Simulation summary

[r2SCAN on r2SCAN+rVV10 geometries] α-cristobalite SiO2(101) with 4.9 single silanols per nm², surface O atom (bonded to Si, and to V of the adsorbate; 0.3 Å below the adsorbate-free surface's top heavy atom) beside the adsorbed product of the step O-H* + VO(OiPr)3 → O-V(OH)(OiPr)3*, coverage 0.61 per nm² (remark: the product may have lower forms): Bader charge of O (ground state) = -1.37 e, Bader charge of O (with the core hole, counting its charge) = -0.83 e
[r2SCAN meta-GGA] amorphous Ga-Zn oxide (Ga:Zn = 5:1), O atom (bonded to 3 Ga; 2.70 Å from the defect) at an O vacancy (charge +2; the missing O was bonded to 3 Ga; nearest metals Ga at 2.6 Å, Ga at 2.7 Å, Ga at 2.8 Å, Ga at 3.0 Å and Ga at 3.4 Å) (remark: such values missed their lab check; a learned potential made the glass): quadrupole coupling C_Q of ¹⁷O = 4.80 MHz, field-gradient asymmetry η = 0.35
[r2SCAN molecular dynamics] silicon carbide (space group P6_3mc, No. 186), knocked-on carbon atom, 4H polytype, PKA on one of the inequivalent sites with 4 Si nearest neighbors, 192-atom supercell at 0 K, recoil away from a bonded neighbor about 3° off that bond axis, 68° from the closest bond direction, 112° from the c axis, impact parameter 1.6 Å with the Si atom 3.2 Å ahead (remark: not checked against measurements): threshold displacement energy (for any lasting damage) = 21.6 eV, threshold displacement energy (for a Frenkel pair, not necessarily of the struck atom) = 21.6 eV
[r2SCAN+rVV10//rev-vdW-DF2] Mo(acac)2(ads) on Mo(111), acac: acetylacetonate (remark: the same calculation in rev-vdW-DF2 missed its lab check): formation energy (against Mo(s), CH4(g), H2O(g) and H2(g)) = 5.78 eV
[rev-vdW-DF2//r2SCAN+rVV10] adsorbate-free Ag(111), reaction H2O → OH* + H* (dissociative adsorption), 1.15 nm² surface cell (remark: r2SCAN+rVV10 missed its lab check on barriers): activation barrier (from the adsorbed state) = 1.68 eV, transition-state energy (relative to the separated reactants) = 1.44 eV, reverse barrier = 0.35 eV, overall barrier (largest rise from any state to a later one) = 1.68 eV
[LAK ΔSCF on r2SCAN geometries] a-InGaO (In:Ga = 1:1), O atom (of a hydroxyl; neighbours Ga at 1.92 Å (which has 4 O), In at 2.14 Å (5 O); H at 1.007 Å; 1.01 Å from the defect) at interstitial H (charge -1; as a hydroxyl; nearest metals Ga at 2.3 Å, Ga at 2.5 Å, In at 2.5 Å, In at 3.2 Å and In at 3.2 Å) (remark: a learned potential made the glass; metals trap two of the electrons, and in HSE06 such forms are almost never as stable as charge +1; includes a lasting rearrangement of the glass; without the cell's charged background, about 0.2 eV higher per unit of positive charge): core-level O 1s binding-energy shift (relative to its element's mean in the defect-free film) = 0.94 eV
[r2SCAN on HSE06 geometries] baddeleyite (zirconium dioxide), substitutional Nb on the Zr site neighboring a missing O atom, charge -1, spin 1, on the O site with 4 Zr at a mean 2.21 Å, about C1 symmetry, nucleus: O with 3 Zr at 2.14 to 2.23 Å and 1 Nb at 2.25 Å, 2.25 Å from the atom with the most spin (remark: in a test radical the isotropic part was over 25% off the all-electron value): isotropic ¹⁷O hyperfine coupling a = -1.70 MHz, axial ¹⁷O hyperfine coupling b (A∥ = a + 2b) = 1.22 MHz
[HSE06 hybrid DFT] wurtzite aluminum nitride, substitutional Ca on the Al site neighboring substitutional Li on the Al site, charge 0, spin 1/2, about C1 symmetry, nucleus: N with 1 N at 1.39 Å, 2 Al at 1.95 to 1.96 Å and 1 Li at 1.96 Å, 1.39 Å from the atom with the most spin: isotropic ¹⁴N hyperfine coupling a = 15.3 MHz, axial ¹⁴N hyperfine coupling b (A∥ = a + 2b) = 21.2 MHz, quadrupole coupling eQVzz/h of ¹⁴N = -4.30 MHz, field-gradient asymmetry η = 0.83, net spin on the atom (in its Voronoi cell) = 0.401 electrons, net s spin on the atom (in its PAW sphere) = 0.010 electrons
[r2SCAN+rVV10//rev-vdW-DF2] WOF4 adsorbed on the Cl-precovered (6.4 nm⁻²), Si-terminated (112) surface of tetragonal WSi2, surface cell area 1.24 nm² (remark: the same calculation in rev-vdW-DF2 missed its lab check on clean surfaces; the surface itself rearranges; the layer has a lower arrangement that the search missed; may include a further rebuilding of the surface): adsorption energy (negative if bound) = -0.62 eV
[HSE06-D3(BJ) on r2SCAN+rVV10 geometries] system of one B atom and a single unsupported 1H-WS2 sheet without defects (remark: r2SCAN+rVV10 missed the one such barrier measured; bonds of the sheet break open; partly strain, at r2SCAN+rVV10's lattice constant): energy relative to the free atom (at the transition state for passing through) = -1.82 eV
[r2SCAN meta-GGA] palladium silicide (space group P-62m, No. 189), V_Si–C complex, lowest-energy Si site, C with 6 Pd neighbours, incl. vacancy formation energy, μ(C) from diamond, μ(Si) from elemental Si (remark: not checked against measurements): solution energy (without zero-point energy) = 4.23 eV
[r2SCAN on HSE06 geometries] monoclinic hafnia (space group P2_1/c, No. 14), substitutional Pd on the Hf site, charge -3, spin 1/2, about C1 symmetry, nucleus: O with 2 Hf at 1.95 to 2.02 Å and 1 Pd at 2.15 Å, 2.15 Å from the atom with the most spin: quadrupole coupling eQVzz/h of ¹⁷O = -1.21 MHz, net spin on the atom (in its Voronoi cell) = 0.059 electrons